{"formula": "C", "sg": "Fd-3m", "case": "Co on C's site, charge -2, spin 3/2, about Td symmetry, nucleus: C with 4 C at 1.54 to 1.56 Å, 2.95 Å from the atom with the most spin, mean of 12 alike", "xc": "HSE06", "¹³C hyperfine tensor eigenvalue with the smallest absolute value [MHz]": 1.53, "¹³C hyperfine tensor eigenvalue with the second-largest absolute value [MHz]": 1.90, "largest-magnitude principal value of the ¹³C hyperfine tensor [MHz]": 3.35, "core spin-polarisation contribution to the ¹³C Fermi contact term [MHz]": -0.35}
{"formula": "reaction Ru(CH2CHCH2)2(cod)* → Ru(CH2CHCH2)2* + cod* on Ru(0001) precovered with 7.5 CO per nm²", "case": "1.59 nm² cell, cod: 1,5-cyclooctadiene", "xc": "harmonic transition-state theory on RPBE//rev-vdW-DF2", "remark": "only an estimate, as no saddle converged; may be too fast, as any rise to the separated fragments isn't counted; the reactant is unbound in this method, so this means little", "log₁₀ of the forward rate constant k_f (s⁻¹) at 200 °C": -15.9, "log₁₀ of the forward rate constant k_f (s⁻¹) at 300 °C": -10.6, "log₁₀ of the forward rate constant k_f (s⁻¹) at 400 °C": -6.9}
{"formula": "amorphous Al₂O₃ film on amorphous InGaZnO₄", "case": "Zn atom (bonded to 3 O at 1.83 to 2.08 Å and 1 N at 2.02 Å; bonded to the added N; 0.2 Å into the amorphous InGaZnO4 from the interface) at N on O's site with added H (charge 0; 0.7 Å into the amorphous InGaZnO4 from the interface) in a stack", "xc": "r²SCAN ΔSCF on HSE06 geometries", "remark": "atoms' shifts narrowly missed their lab check; one small model of the interface; includes a wider rearrangement of the stack", "ΔBE(Zn 2p) vs. the interior mean of defect-free amorphous InGaZnO₄ [eV]": 0.12}
{"formula": "α-cristobalite SiO2(101) with 4.9 single silanols per nm²", "case": "band of the B-O stretch of O bonded to B and Si (mixed with the symmetric B-O stretch of OH bonded to B; one mode per cell) at the reacting site before the step B-O-H* + Hf(NMe2)4 → B-O-Hf(NMe2)3* + HNMe2 (earlier: BCl3 binds at O-H and loses Cl as HCl, then H2O replaces the grafted group's Cl with OH, releasing HCl (twice)), 1.6 nm² cell", "xc": "rev-vdW-DF2", "average length of the bonds undergoing the stretching vibration [Å]": 1.364}
{"formula": "Ge(111) with every top Ge atom bearing a single H", "case": "etch step (*Ge)3GeBr + HF(g) → (*Ge)2GeBrF + *GeH (HF breaking the Ge-Ge back bond), 1.25 nm^2 surface supercell", "xc": "HSE06-D3(BJ)//r²SCAN+rVV10", "remark": "r2SCAN+rVV10 missed its lab check on barriers", "E_a from the adsorbed state [eV]": 2.47, "saddle-point energy relative to the separated reactants [eV]": 2.20, "reverse activation energy [eV]": 1.39}
{"formula": "amorphous In-Ga oxide (In:Ga = 2:1)", "case": "O atom (bonded to 3 In and 1 Ga; 3.96 Å from the defect) at interstitial H (charge -1; as a hydroxyl; nearest metals Ga at 2.4 Å, In at 2.5 Å, In at 2.7 Å, In at 2.9 Å and In at 3.0 Å)", "xc": "r2SCAN", "remark": "such values missed their lab check; a learned potential made the glass; the structure isn't a minimum in HSE06; it may ionize in a larger cell; metals trap two of the electrons, and in HSE06 such forms are almost never as stable as charge +1", "¹⁷O quadrupole coupling C_Q (eQV_zz/h) [MHz]": 3.69, "EFG asymmetry parameter η": 0.24}
{"formula": "β-Ga₂O₃:P (C2/m, [P] = 6.3×10²⁰ cm⁻³, on 1.67% of Ga sites)", "case": "dopants: neutral and periodic, site neighbors: 4 O, lattice: undoped r2SCAN, site symmetry: m, SOC: off", "xc": "TASK on r²SCAN geometries", "remark": "not checked against measurements", "Fermi velocity relative to that of the undoped band, corrected for supercell zone folding": 1, "unfolded spectral weight at the Fermi level [%]": 98, "P-projected weight of the band at E_F [%]": 0.4, "projected weight of the undoped band on the atom to be replaced, at the Fermi surface [%]": 0.8}
{"formula": "fluorinated α-phase Al₂O₃(0001) with 10.2 F per square nanometre", "case": "reaction Al(NH2)3* → Al vacancy + Al(NH2)3(g) at a top Al atom (originally bonded to 3 F and 3 O), on a reconstructed surface, cell area 1.37 nm²", "xc": "ωB97M-V//r²SCAN+rVV10", "remark": "not checked against measurements; the surface has many rebuilt forms, and lower ones may exist", "E_des(etch product) [eV]": 6.61}
{"formula": "β-Si₃N₄(0001) with NH₂ and NH coverages of 6.0 and 6.0 nm⁻²", "case": "band of the Si-N stretch of NH2 bonded to Si (mixed with the motion of the slab's own bonds; 4 modes per cell) at the reacting site before the step N-H* + Hf(MeCp)2Me(OMe) → N-Hf(MeCp)2(OMe)* + CH4, supercell cross-section 1.5 nm²", "xc": "PBEsol", "remark": "not checked against measurements; rough, from few k-points", "I_IR per cell (in-plane, x + y) [km/mol]": 410}
{"formula": "product complex of the gas-phase protolysis ScCp2Cl + HBr → ScCp2Br + HCl", "case": "singlet state", "xc": "ωB97X-D3(BJ)", "entropy relative to the separated reactants at 298 K and 1 bar [J/(mol K)]": -148.9, "Hirshfeld charge of the first reactant fragment [e]": 0.17}
{"formula": "rutile TiO2", "sg": "P42/mnm", "case": "vanadium (V, which isn't a vacancy) on Ti's site, charge -1, spin 1, about D2h symmetry, nucleus: Ti with 6 O at 1.89 to 2.00 Å, 2.92 Å from the atom with the most spin, mean of 2 alike", "xc": "HSE06", "remark": "hardly checked against measurements for such a metal", "⁴⁷Ti Fermi contact term a_iso [MHz]": -1.25, "⁴⁷Ti anisotropic hyperfine coupling b (A∥ = a + 2b) [MHz]": -0.07}
{"formula": "AlH(CH₃)₂* dissociating to Al(CH₃)₂* + H* on Al/Ni-terminated NiAl(110) at 3.0 Me-amd/nm²", "case": "1.64 nm² cell, Me-amd: N,N'-dimethylacetamidinate", "xc": "r²SCAN+rVV10//rev-vdW-DF2", "remark": "the same calculation in rev-vdW-DF2 missed its lab check on clean surfaces' barriers; the clean surface's cell may differ in width", "change in apparent activation energy relative to the clean surface, both measured from the gas phase [eV]": 0.60}
{"formula": "rutile SnO2", "sg": "P42/mnm", "case": "F on O's site next to Zn on Sn's site, in its lowest form at each charge", "xc": "HSE06", "remark": "the supercell may bias an open shell's anisotropy; not checked against measurements", "lowest eigenvalue of the elastic dipole tensor in charge state 0 (positive for lattice expansion) [eV]": -4.5, "P_2 (q = 0), elastic dipole tensor eigenvalue with P_1 ≤ P_2 ≤ P_3 (positive for expansion) [eV]": 2.1, "highest principal component of the elastic dipole tensor, P_max (charge state 0, positive for expansion of the host) [eV]": 11.7}
{"formula": "a rearranged form of amorphous Ta2O5 with OH, after adsorbing 0.8 HCl per nm²", "case": "1.27 nm² cell", "xc": "r²SCAN+rVV10", "remark": "from a provisional projection; one patch of a glass that a learned potential made; the starting surface has a lower form", "ICOHP_avg,before of retained Ta–O back bonds for surface Ta that ends up bonded to 1 added Cl [eV]": -6.71, "⟨ICOHP⟩ of intact Ta–O backbonds, after modification, surface Ta with 1 added Cl [eV]": -5.87}
{"formula": "non-crystalline In-Ga oxide of metal composition In:Ga = 1:2", "case": "In atom (bonded to 5 O at 2.08 to 2.21 Å), sample 8, generated by quenching, no defect introduced", "xc": "HSE06 on r²SCAN geometries", "remark": "such values missed their lab check, which had only other elements; a learned potential made the glass", "¹¹⁵In NQCC (C_Q) [MHz]": 183}
{"formula": "hydroxylated monoclinic ZrO2(-111), with 4.5 bridging OH per nm²", "case": "surface Zr atom (bonded to 6 O, and to Cl of the adsorbate; 1.6 Å below the adsorbate-free surface's top heavy atom; one of 2 alike) beside intact adsorbed BCl3, coverage 0.75 per nm²", "xc": "HSE06 ΔSCF on r²SCAN+rVV10 geometries", "remark": "its lab check passed, but had no case like this; a bond of the surface opens; less sure for a transition metal in a compound", "zirconium 3d5/2 core-electron binding energy shift (ΔCEBE) from the same level in the substrate [eV]": 0.21}
{"formula": "amorphous InGaZnO_x (In/Ga/Zn molar ratio 2/1/1)", "case": "In atom (bonded to 6 O; 3.29 Å from the defect) at an O vacancy (charge +2; the missing O was bonded to 3 In and 1 Ga; nearest metals In at 2.2 Å, In at 2.3 Å, Ga at 2.4 Å, In at 2.5 Å and In at 3.3 Å)", "xc": "r2SCAN", "remark": "not checked against measurements; a learned potential made the glass; without the cell's charged background, about 0.2 eV higher per unit of positive charge; with the core hole its sign may differ", "initial-state In 1s core-level binding energy shift relative to the In average in the defect-free film [eV]": 0.72, "In 1s binding energy shift in the initial-state approximation, relative to the same atom without the defect [eV]": 0.33}
{"formula": "fluorinated wurtzite ZnO(101̄0) (F coverage 11.9 nm⁻²)", "case": "O atom (bonded to C, and to Zn of the surface) of intact adsorbed HCOOH, at a coverage of 0.75/nm²", "xc": "HSE06 ΔSCF on r²SCAN+rVV10 geometries", "remark": "not checked against measurements; the surface is metastable, as it has a lower form; at best metastable, as a reacted form is lower", "O 1s XPS chemical shift referenced to the O atom bonded to C in the free HCOOH molecule [eV]": 0.39}
{"formula": "amorphous In-Ga-Zn oxide (In:Ga:Zn = 3:1:1)", "case": "O atom (bonded to 1 In and 2 Ga; 2.67 Å from the defect) at an O vacancy holding one H (charge +1; as H on metal; the missing O was bonded to 3 In and 1 Zn; nearest metals In at 2.1 Å, In at 2.2 Å, Zn at 2.2 Å, In at 2.4 Å and Ga at 2.9 Å)", "xc": "LAK on r²SCAN geometries", "remark": "such values missed their lab check; a learned potential made the glass", "¹⁷O quadrupole coupling C_Q (eQV_zz/h) [MHz]": 4.61}
{"formula": "diamond cubic elemental silicon", "sg": "Fd3̄m, #227", "case": "Al substitutional paired with a Pt substitutional (Al_Si–Pt_Si), net magnetization 0 μB (q = +1), 1 μB (q = 0)", "xc": "HISS", "configuration-coordinate difference ΔQ between the q = +1 and q = 0 equilibrium geometries [amu^½ Å]": 2.78, "maximum atomic displacement between charge states +1 and 0 [Å]": 0.15}
{"formula": "O_i near the SiO₂/Si₀.₇₅Ge₀.₂₅(110) interface, Si₀.₇₅Ge₀.₂₅ strained to Si", "case": "0.3 Å deep in Si₀.₇₅Ge₀.₂₅ from interface 1, bonded to 2 Si in the 0 charge state and to 2 Si in the -2 state", "xc": "HSE06", "remark": "one site in one model; its rebonding leaves an atom further out short of a bond; this method missed its lab check", "isotropic 29Si hyperfine splitting constant of the atom bearing the most spin density, in the -1 charge state [MHz]": -121.5}
{"formula": "non-crystalline Ga-Zn oxide of metal composition Ga:Zn = 1:5", "case": "O atom (bonded to 4 Zn; 2.87 Å from the defect) at an O vacancy holding one H (charge -1; as H on metal; the missing O was bonded to 2 Ga and 1 Zn; nearest metals Ga at 1.6 Å, Zn at 2.0 Å, Ga at 2.9 Å, Zn at 3.0 Å and Zn at 3.3 Å)", "xc": "LAK on r²SCAN geometries", "remark": "such values missed their lab check; a learned potential made the glass; metals trap two of the electrons, and in HSE06 such forms are almost never as stable as charge +1", "¹⁷O quadrupole coupling C_Q (eQV_zz/h) [MHz]": 2.43}
{"formula": "GaF₃(011̄2) (5-fold-coordinated site)", "case": "ligand transfer F* + BCl3 → Cl* + BFCl2, which hands Cl to a top Ga atom (originally bonded to 5 F; already with 1 Cl in place of as many F), 2.01 nm^2 surface supercell", "xc": "r²SCAN+rVV10", "change in zero-point energy on adsorption, before reaction [eV]": 0.03}
{"formula": "zinc-blende GaAs", "sg": "F-43m", "case": "As on Ga's site next to Ga on As's site, charge +1, spin 1/2, about Cs symmetry, nucleus: As with 4 Ga at 2.45 to 2.46 Å, 8.0 Å from the atom with the most spin, mean of 2 alike", "xc": "r²SCAN on HSE06 geometries", "remark": "probably depends on the cell's size; sensitive to the k-mesh", "∫(ρ↑ − ρ↓) dV over the atom's Voronoi cell [electrons]": 0.024}
{"formula": "OH-terminated amorphous HfO₂ (6.7 OH nm⁻²)", "case": "band of the bend of OH bonded to two Hf (the 3rd highest in wavenumber of 6 such; 3 modes per cell), supercell cross-section 1.2 nm²", "xc": "rev-vdW-DF2", "remark": "such values missed their lab check in r2SCAN+rVV10; one small patch, and a learned potential made the glass", "intensity-weighted band centre (harmonic) [cm^-1]": 777}
{"formula": "amorphous InGaZnO_x (In/Ga/Zn molar ratio 2/1/2)", "case": "hydroxyl's O at interstitial H (charge +1)", "xc": "LAK with a full core hole on r²SCAN geometries", "remark": "such values missed their lab check; a learned potential made the glass; some sites aren't minima in HSE06; some sites include a lasting rearrangement of the glass", "O K-edge onset shift relative to the same atom without the defect, averaged over 28 sites [eV]": 1.83, "defect-induced shift of the O K-edge XAS onset for the same atom (lowest of 28 sites) [eV]": 0.99, "O K-edge XANES onset shift vs. the same atom without the defect (max of 28 sites) [eV]": 2.65, "variability (1 SD) of the O K-edge absorption threshold shift across 28 sites [eV]": 0.45, "mean O K-edge threshold shift with respect to the defect-free structure at the same site, 4 sites bonded to 2 In [eV]": 1.91, "O K-edge onset shift relative to the same atom without the defect, averaged over the 3 sites bonded to 2 In and 1 Ga [eV]": 1.83}
{"formula": "zinc-blende SiGe", "sg": "F-43m", "case": "Ag on Si's site, an ordered alloy, charge -1, spin 1, about C3v symmetry, nucleus: Ge with 3 Si at 2.36 to 2.39 Å and 1 Ag at 2.50 Å, 2.5 Å from the atom with the most spin, mean of 3 alike", "xc": "r²SCAN on HSE06 geometries", "remark": "the ground state is unsure", "∫(ρ↑ − ρ↓) dV over the atom's Voronoi cell [electrons]": 0.249}
{"formula": "interstitial fluorine near the Si₄O₅N₂/Si(001) heterointerface", "case": "z = 0.6 Å into a-Si₄O₅N₂ (z = 0 at interface 2), nearest bonded atoms 1 Si at q = +1 and 1 Si at q = -1", "xc": "HISS", "remark": "one site in one model; shallow levels aren't counted; includes a wider rearrangement of the stack; its rebonding leaves an atom further out short of a bond", "thermodynamically stable charge state with the Fermi level at the Si valence band maximum [e]": 1, "stable charge state with the Fermi level at the conduction band minimum of Si [e]": 0.00}
{"formula": "hexagonal La2O3", "sg": "P-3m1", "case": "Cu on La's site, with the pure elements as reservoirs", "xc": "HSE06", "remark": "a hybrid suits this metal reservoir poorly; not checked against measurements", "defect formation energy E^f for a mid-gap Fermi level [eV]": 7.42, "ground-state defect charge for E_F − E_V = E_g/2 [e]": -2, "formation energy E_f of the defect with charge +3 for a Fermi level at the top of the valence band [eV]": 5.38, "formation energy E_f of the defect with charge +2 for a Fermi level at the top of the valence band [eV]": 6.23, "formation energy E_f of the defect with charge +1 for a Fermi level at the top of the valence band [eV]": 7.39, "formation energy E_f of the defect with charge 0 for a Fermi level at the top of the valence band [eV]": 8.67}
{"formula": "3C-SiC (F-43m) with Ti on 3.12% of the Si sites (1.5×10²¹ cm⁻³)", "case": "periodic array of neutral dopants, at the undoped r2SCAN lattice, no spin-orbit coupling", "xc": "HSE06 on r²SCAN geometries", "remark": "not checked against measurements", "mean energy of the lowest Ti d resonance in the conduction band relative to the VBM [eV]": 3.91, "E_min(Ti d, CB) − E_VBM [eV]": 3.91, "upper edge of the lowest Ti d resonance inside the conduction band, referenced to the VBM [eV]": 3.91, "percent occupancy of the lowest Ti d resonant level in the conduction band [%]": 0.0, "localization on Ti of the lowest Ti d level in the CB [%]": 80}
{"formula": "bare Ta(110) surface", "case": "O atom (in C5O5W; bonded to C; one of 2 alike) of reacted W(CO)6 (split into C5O5W (on Ta) and CO (on Ta)), at a coverage of 0.81/nm²", "xc": "RPBE ΔSCF on r²SCAN+rVV10 geometries", "remark": "its lab check passed, but had no case like this; other products may be lower; a charge-transfer final state, so the main line may lie higher", "E_B(O 1s) (E_F = 0, calibrated to one experimental line) [eV]": 532.17}
{"formula": "O vacancy with added NH near the a-La₂O₃/a-SiO₂ interface", "case": "d_int = 0.5 Å (in a-La₂O₃, from interface #1)", "xc": "HISS", "remark": "one site in one model; the passivant doesn't stay bonded at the defect; an unsure charge correction; its depth differs with its charge; the same calculation in HSE06 missed its lab check", "(+3/0) charge transition level above the a-La₂O₃ VBM [eV]": 2.12}